Calculated properties

Crystal	Space group	Case	Functional	Remark	Result
Ta$_{2}$PdNi$_{3}$Al$_{2}$	No. 156	-	r2SCAN+rVV10	doubtful: it includes the strain energy of another functional's geometry	ΔH$_{f}$ -0.5 eV atom⁻¹
InGa$_{3}$AsSb$_{3}$	No. 38	-	PBEsol	-	lowest optical-branch frequency at the BZ center (negative for an imaginary mode) 39.77 cm-1; optical reflectance for 589 nm light 43.45 %; refractive index n (λ = 589 nm) 3.990; refractive index n (λ = 193 nm) 0.720; extinction coefficient k at 193 nm 2.218
MgIn$_{2}$	No. 139	+4.5% uniaxial deformation along [110]	LDA	-	electronic density of states near the Fermi level (within about 0.2 eV) 0.417 states/eV per atom; Fermi velocity averaged over the Fermi surface 11.57 10⁵ m/s; σ (uniaxial, tension positive) 0.946 GPa
Y2ZnN	Cmcm	-	r2SCAN	-	electronic density of states near the Fermi level (within about 0.2 eV) 0.436 states/eV per atom
TaWFe$_{2}$Co$_{8}$	No. 115	-	MACE-MPA-0 (machine-learned potential)	-	elastic stiffness coefficient c$_{44}$ 115.1 GPa; ν (Hill average) 0.316; longitudinal acoustic velocity (polycrystalline average) 5.992 km s⁻¹; isotropic aggregate V$_{S}$ 3.107 km s⁻¹; θ$_{D}$ from the mean sound velocity 452.3 K
SnV$_{2}$S$_{6}$	No. 12	in the ferromagnetic phase	rev-vdW-DF2	-	spin polarisation near the Fermi level 6.18 %; maximum atom-resolved spin moment 0.421 μB
Co$_{3}$Sn$_{4}$	No. 12	in the ferromagnetic phase	EV93	-	electronic density of states near the Fermi level (within about 0.4 eV) 0.874 states/eV per atom; spin polarisation near the Fermi level -30.53 %; maximum atom-resolved spin moment 0.634 μB
BeHg$_{4}$Te$_{5}$	No. 82	under biaxial strain of +2.4% in the (001) plane, other dimensions fixed	HSE06	-	calculated smallest valence-to-conduction band gap at the same k-point 0.438 eV